Calculated properties

Calculations on Mo11Cr in Cmmm (lattice fixed to that of V11Cr) with PBEsol yield a density of states N(E) averaged over approximately E_F ± 0.4 eV of 0.612 states/eV per atom.
Calculations on Ru3PtNi2 in Pmma (on the lattice of Fe3PtNi2) with HSE06 yield a density of states N(E) averaged over approximately E_F ± 0.4 eV of 0.820 states/eV per atom.